r2SCAN+rVV10 predicts that a free-standing (101) film of 6 cation layers cut from polar orthorhombic (Pca21) HfO2 (polar axis c, with 3 H2O taken up on each face and 1 × (H⁺ taken off on the positive face and H⁺ added on the negative face) per 36 Å² cell) (remark: not checked against measurements) has a specific surface energy (mean of both faces, relative to the crystal and free H2O at 0 K) of -0.09 J/m2, a relative energy (references: bulk monoclinic P21/c and free H$_2$O, 0 K) of 9.4 meV per cation, a parent-crystal ΔE vs. bulk monoclinic (P21/c) of 44.8 meV per cation and a ΔE$_{ads}$ per cell for H$_2$O on the clean film (negative for exothermic adsorption) of -11.073 eV. PBEsol on r2SCAN+rVV10 geometries gives a free-standing rutile (P42/mnm) SnO$_2$(100) slab with 4 cation layers (bare) (remark: not checked against measurements) a specific surface energy (mean of both faces) of 1.27 J/m2, an E − E$_{bulk}$(rutile, P42/mnm) of 602.1 meV per cation and an unsigned vacuum potential jump ΔV$_{vac}$ between opposite faces of 0.00 eV.